| Formula | Functional | Remark | Result |
|---|---|---|---|
| Y on amorphous HfSiO4 | r²SCAN with HSE06 band edges | a learned potential made the glass; doubtful | p-SBH 5.11 eV |
| a-Al<sub>0.7</sub>Si<sub>0.3</sub>ON<sub>0.43</sub>–4H-SiC interface | r²SCAN with hybrid band edges | a learned potential made the glass | valence-edge offset (barrier for holes from 4H-SiC into Al0.7Si0.3ON0.43) 1.85 eV |
| IrRh/a-Al<sub>2</sub>O<sub>3</sub> interface | r²SCAN with HSE06 band edges | a learned potential made the glass; doubtful | p-SBH 3.47 eV |
| V3Ta on amorphous Al2O3 | r²SCAN with HSE06 band edges | a learned potential made the glass; doubtful | p-SBH 4.57 eV |
| TiSi<sub>3</sub>/a-HfO<sub>2</sub> interface | r²SCAN with HSE06 band edges | a learned potential made the glass; doubtful | p-SBH 4.05 eV |
| Cd/a-HfSiO<sub>4</sub> interface | r²SCAN with HSE06 band edges | a learned potential made the glass; doubtful | p-SBH 4.74 eV |
| Au on amorphous HfO2 | r²SCAN with HSE06 band edges | a learned potential made the glass; doubtful | p-SBH 2.95 eV |
| amorphous Si1O0.8N0.8 on 4H-SiC | r²SCAN with hybrid band edges | a learned potential made the glass | valence-edge offset (barrier for holes from 4H-SiC into Si<sub>1</sub>O<sub>0.8</sub>N<sub>0.8</sub>) 0.931 eV |
| HfPt/a-Al<sub>2</sub>O<sub>3</sub> interface | r²SCAN with HSE06 band edges | a learned potential made the glass; doubtful | p-SBH 4.42 eV |
| Pt<sub>3</sub>Pd/a-HfO<sub>2</sub> interface | r²SCAN with HSE06 band edges | a learned potential made the glass; doubtful | p-SBH 2.77 eV |
| Y3Au on amorphous ZrO2 | r²SCAN with HSE06 band edges | a learned potential made the glass; doubtful | p-SBH 4.31 eV |
| RhTi/a-ZrO<sub>2</sub> interface | r²SCAN with HSE06 band edges | a learned potential made the glass; doubtful | p-SBH 3.89 eV |